DFT results

Mg1 Pb2 S2 Se1 (P$\bar{3}$m1, trigonal), +1% biaxial strain in the (0001) plane
functional: PBE0
calculated band gap: 1.52 eV

Bi1 Cu1 Se2 (P3m1, trigonal)
functional: SevenNet-l3i5 (machine-learned potential)
volume per atom: 27.7 Å³/atom

InAl5N6 (P3m1)
functional: PBEsol
a: 3.175 Å
lattice constant c: 15.46 Å
D$_{calc}$: 4.108 g/cm³
mean nearest-neighbour distance: 1.907 Å

Mg1 O2 Zn1 (P3m1, trigonal)
functional: PBE+D3(BJ)
energy per atom referenced to the R3m structure: -16.30 meV per atom

In3GaSe3S (P3m1), +1.5% biaxial strain in the (0001) plane
functional: PBE+D3(BJ)
strain perpendicular to the (0001) plane: -0.983 %

Mg3Cd3Zn2O8 (Pmm2)
functional: SevenNet-l3i5 (machine-learned potential)
volume per atom: 11.3 Å³/atom

1T-VCl2 (P-3m1)
functional: PBE+D3(BJ)
remark: not the ground state
bulk modulus: 28 GPa
observed: bulk modulus 22.5 GPa

CeNi2B2C (I4/mmm)
functional: rSCAN
mean density of states in a window of roughly ±0.2 eV centred on E$_{F}$: 0.896 states/eV per atom